Calculated properties

[r²SCAN] YScSi2O7 (C2): stiffness matrix element C46 = 25.8 GPa